First-principles data

Compound & Symmetry & System & Functional & Calculated bandgap energy [eV] & experimental value \\
\hline
Na$_2$PdBr$_6$ & R-3 & using the Na$_2$PdCl$_6$ cell parameters & r2SCAN-L & 0.9 & - \\
RuCo2Ir2ZnGa2 & P4mm & - & optB88-vdW & 0.0 & - \\
GaSiO$_3$ & P-31m & strained +1.5% in shear between [1-100] and [0001] & HSE06 hybrid DFT & 5.4 & - \\
K$_2$SrCd$_2$Te$_4$ & C2/m & -2.4% biaxial strain parallel to (010), zero out-of-plane strain & DFT-LDA & 1.0 & - \\
In$_3$BP$_3$As & Amm2 & - & HSE06 hybrid DFT & 0.4 & - \\
FePd2Ni5 & I4/mmm & at 1.5 GPa & DFT (PBEsol) & 0.0 & - \\
CrRhPtPd & P4mm & -1.5% biaxial strain in the (100) plane & HSE06 hybrid DFT & 0.0 & - \\
Sr$_2$AuAsO$_6$ & C2/m & +1.5% (010) biaxial strain & HSE06 hybrid DFT & 3.2 & - \\
WB$_4$ & Immm & - & r2SCAN meta-GGA & 0.0 & - \\
D022 NbPd3 & I4/mmm & - & HSE06 hybrid DFT & 0.0 & - \\
PtN2O2 & R-3m & - & rSCAN & 1.9 & - \\
Ba$_3$ZrTi$_2$O$_9$ & Pmm2 & external pressure of 3 GPa & optB88-vdW & 2.1 & - \\
BaCdTiSe4 & P21/m & +2% biaxial strain in the (100) plane, other dimensions held & GLLB-SC & 2.5 & - \\
SiO$_2$ & P2$_1$/c & -3% biaxial strain parallel to (001), zero out-of-plane strain & DFT-LDA & 5.7 & unstrained SiO2 (amorphous, fused silica): band gap = 9.0 eV (298 K) \\
TiNiAl$_4$ & F222 & - & HSE06 hybrid DFT & 0.0 & - \\
Mg$_3$Sn$_3$S$_2$Te$_4$ & P4mm & - & HSEsol & 0.0 & - \\
Fe$_6$Al$_5$Ge & Cmmm & - & DFT (PBEsol) & 0.0 & - \\
Ca$_3$HfZrO$_7$ & I4mm & - & evGW0@r2SCAN & 5.2 & - \\
CrN$_2$ & P-6m2 & - & r2SCAN meta-GGA & 0.5 & - \\
Mg$_2$In$_2$O$_3$Te$_2$ & P-3m1 & - & r2SCAN meta-GGA & 0.0 & - \\
Hg$_2$Cd$_3$SSe$_4$ & R3m & using the Hg$_2$Zn$_3$SSe$_4$ cell parameters & HSE06 hybrid DFT & 0.8 & - \\
Pb$_3$Hg$_2$S$_4$Te & R3m & external pressure of 4 GPa & DFT (PBEsol) & 0.0 & - \\
C$_8$H$_6$Br$_4$ & P-1 & external pressure of 2 GPa & rVV10 & 2.5 & - \\
NaLiSc$_2$S$_4$ & P3m1 & - & DFT (PBEsol) & 1.3 & - \\